First-principles data

(0001)-oriented tin dioxide surface [No. 152], 6.3 Å thick layer / DFT (PBEsol) / electron affinity (EA) 6.4 eV; vs measured: SnO2 (P42/mnm): electron affinity = 5 eV
Si3H, 2D sheet, Cl substitution at the outermost H sites / WC / electron affinity (EA) 4.8 eV
(010)-oriented aragonite-type strontium carbonate surface, 10.3 Å thick layer / DFT (PBE) / electron affinity (EA) 2.3 eV
(010)-oriented ordered In0.5Ga0.5N surface [No. 26], 11.8 Å thick layer / DFT (PBE) / electron affinity (EA) 4.6 eV
(110)-oriented rubidium auride surface [No. 221], 8.9 Å thick layer / vdW-DF-C09 / electron affinity (EA) 2.7 eV
(111)-oriented antifluorite potassium telluride surface, 4.8 Å thick layer / HSE06@PBE / electron affinity (EA) 1.3 eV
(001)-oriented rock-salt potassium hydride surface, 5.6 Å thick layer / hybrid DFT (HSE06) (remark: doubtful: the cell, or its vacuum, may be too small for this result) / electron affinity (EA) 0.8 eV
wurtzite AlP [P63mc], (10-10) surface, 6.7 Å film / hybrid DFT (HSE06) / electron affinity (EA) 3.7 eV
(100)-oriented PdSeS surface [No. 29], 8.8 Å thick layer / DFT (PBE) / electron affinity (EA) 4.6 eV
chalcopyrite LiInTe2 [I-42d], (110) surface, 11.5 Å film / DFT (PBE) / electron affinity (EA) 4.0 eV
(11-20)-oriented PbAl2HfO6 surface [No. 164], 7.0 Å thick layer / hybrid DFT (HSE06) / electron affinity (EA) 2.5 eV
(11-20)-oriented InB3P2Sb2 surface [No. 160], 9.3 Å thick layer / DFT (PBE) / electron affinity (EA) 4.4 eV